Calculated properties

According to HSE06 hybrid DFT, a (10-10)-oriented surface of In₆Y₂La (P6/mmm) (14.7 Å thick layer) has a work function of 4.08 eV.
At the HSE06 hybrid DFT level, a (100)-oriented surface of Sc₃Se₂S (Immm) (3.7 Å thick layer) shows a work function of 3.15 eV.
According to HSE06 hybrid DFT, a (010)-oriented surface of AgNiSe₃ (C2/m) (11.6 Å thick layer) has a work function of 5.20 eV.
At the r2SCAN meta-GGA level, the (010) surface of Hf2CoSi2 (C2/m) (3.8 Å film) shows a work function of 4.45 eV.
According to r2SCAN+SOC, a (100)-oriented surface of Ga₄Ti₂La (I4/mmm) (3.4 Å thick layer) has a work function of 4.49 eV.
At the DFT-LDA level, the (101) surface of MnCo5 (P4/mmm) (7.1 Å film) (remark: doubtful) shows a work function of 4.60 eV.
According to TM, a (100)-oriented surface of SnGa₂In (P4/nmm) (4.9 Å thick layer) has a work function of 4.31 eV.
According to DFT-LDA, a (001) film of CuPt₂ (around 11 angstroms thick, outermost platinum swapped out for palladium) has a work function of 5.54 eV.
At the r2SCAN meta-GGA level, the (110) surface of Hf3Fe2Cu (P4/mmm) (10.9 Å film) shows a work function of 4.20 eV.
At the r2SCAN meta-GGA level, a (110)-oriented surface of Bi₄Rh (P4/nbm) (13.3 Å thick layer) shows a work function of 4.00 eV.
At the GGA-PBEsol level, a (110) film of SnVTi₂ (thickness: approx. 12 Å, indexing: ordered cell, substitution: Si for outermost Sn) shows a work function of 4.25 eV.
At the GGA-PBEsol level, a (11-20)-oriented surface of ScSe (P-6m2) (16.3 Å thick layer) shows a work function of 3.29 eV.
According to r2SCAN meta-GGA, a (110)-oriented surface of Au₂YMg (P4/mmm) (9.6 Å thick layer) has a work function of 3.47 eV.
According to r2SCAN meta-GGA, a (010)-oriented surface of BiIn₃Te (P2₁/m) (7.1 Å thick layer) (remark: doubtful) has a work function of 3.97 eV.
According to r2SCAN+SOC, a (100)-oriented surface of Rh₃Ir (I4/mmm) (3.8 Å thick layer) has a work function of 5.08 eV.
According to rev-vdW-DF2, a sheet of Ta₅Te₂ (I4/mmm) (1 monolayer) has a work function of 3.82 eV.